HSE06 hybrid DFT gives the Cr_Ga defect in CuAu-ordered Ga0.5Al0.5As (P-4m2) (an ordered alloy) a distance between Cr and its nearest neighbor As in the +1 charge state of 2.44 Å, a Cr displacement from the ideal lattice site, charge state +1 of 0.05 Å, a distance between Cr and its nearest neighbor As in the 0 charge state of 2.47 Å, a Cr displacement from the ideal lattice site, charge state 0 of 0.03 Å, a distance between Cr and its nearest neighbor As in the -1 charge state of 2.49 Å and a Cr displacement from the ideal lattice site, charge state -1 of 0.02 Å.
r2SCAN+rVV10//rev-vdW-DF2 gives the reaction PO* → O* + P* on Rh(111) (remark: not checked against measurements; the slab's lower magnetic state isn't used) a reaction energy relative to isolated adsorbed species, without coadsorbate interactions of 0.17 eV.
r2SCAN meta-GGA gives an In atom (bonded to 5 O; 3.76 Å from the defect) at interstitial H (charge -1; as H on metal; nearest metals In at 1.8 Å, In at 2.1 Å, Zn at 2.5 Å, Ga at 2.5 Å and Zn at 3.2 Å) in amorphous 4:2:3 indium-gallium-zinc oxide (remark: not checked against measurements; a learned potential made the glass; usually not the lowest form at this charge; without the cell's charged background, about 0.2 eV higher per unit of positive charge; with the core hole its sign may differ) an initial-state indium 1s core-electron binding energy minus its mean value in the film without defects of -0.26 eV and a defect-induced initial-state shift in the In 1s binding energy of the same atom of -0.11 eV.
HSE06 hybrid DFT gives P substitutional at the S site of freestanding single-layer 1T-HfS2 (remark: such values missed their lab check) an E(+/−) - E_VBM of 0.82 eV, an E_CBM - E(+/−) of 1.37 eV and an absolute (+1/-1) transition level (vacuum level = 0) of -6.24 eV.
r2SCAN+rVV10//rev-vdW-DF2 predicts that SiO on Si-terminated h-MoSi2(10-11) (remark: the same calculation in rev-vdW-DF2 missed its lab check) has a binding energy to the surface (negative if bound) of -3.06 eV and a reaction energy to form it from the gases H2O, SiH4 and H2 of -1.30 eV.
r2SCAN+rVV10 gives initially unpassivated RuAl(110) with oxygen adsorbed to an areal density of 23.9 atoms/nm² (1.00 nm² cell) (remark: a rebuilt layer, which a real surface needn't reach; r2SCAN+rVV10's magnetism here may be an artefact) a mean Bader charge before modification of surface Al bonded to 4 O of the added atoms of 1.72 e, a ⟨q_Bader⟩ after modification, surface Al coordinated by 4 added O of 2.45 e, a mean interatomic distance, prior to modification, along the Al–Ru back bonds that stay intact, for surface Al binding 4 added O of 2.571 Å and an average length of the unbroken Al–Ru back bonds after surface modification, for surface Al atoms with 4 added O attached of 2.807 Å.
LAK predicts that a V_O defect in the TaN(001)–m-HfO2(001)–TaN(001) sandwich (6.2 Å from the electrode's outer plane at interface 2, in the monoclinic HfO2, at a site bonded to 3 Hf, 7.5×10¹³ per cm²) (remark: one site in one model; unstable Bader basins) has a Bader electron transfer from the defect to the electrode of 0.00.
r2SCAN-D4//ωB97X-D3(BJ) predicts that gas-phase ion-pair production with cation rearrangement (e⁻ + SnI3 → SnI2⁺ + I⁻ + e⁻) (remark: not checked against measurements) has a thermochemical threshold at 0 K of 6.82 eV.
r2SCAN meta-GGA gives the Se_N defect in beta-trisilicon tetranitride (P63/m) (on the N site with 3 Si neighbours at a mean 1.73 Å, net spin 1 μB at charge 0 and 0 μB at charge -1) (remark: one charge is never the lowest (negative U); such barriers missed their lab check, and real ones can be far lower) an electron capture barrier Eb (classical, CCD, initial charge state q = 0) of 0.09 eV, a nonradiative electron capture barrier in the Marcus approximation, charge state 0 before capture of 0.10 eV and an activation barrier for capture of a hole at charge -1, Marcus model of 0.61 eV.
r2SCAN meta-GGA gives the Sb_S defect in zinc-blende ZnS (F-43m) a QTAIM charge of the Sb atom with the defect in the +1 charge state of -0.14 e and a QTAIM charge of the Sb atom with the defect in the -1 charge state of -0.57 e.
HSE06 on r2SCAN geometries gives cubic SiC (3C, F-43m) with 3.12% of the silicon atoms replaced by aluminum (1.5×10²¹ cm⁻³) (periodic array of neutral dopants, at the undoped r2SCAN lattice, no spin-orbit coupling) (remark: this method missed its lab check) a plasma effective mass of holes (undoped host, rigid bands, same carrier density) of 0.686 m₀ and an unscreened plasmon energy of the undoped host at matched hole density in the rigid-band approximation (RBA) of 1.74 eV.
r2SCAN meta-GGA gives an O atom (bonded to 1 Ga and 3 Zn at 1.92 to 2.13 Å) in InGaZnO4 (amorphous, quench rate = 270 K/ps) (defect-free, quenched sample 5) (remark: such values missed their lab check; a learned potential made the glass) a C_Q (e²qQ/h) of ¹⁷O of 1.23 MHz and a quadrupolar asymmetry parameter ηQ of 0.51.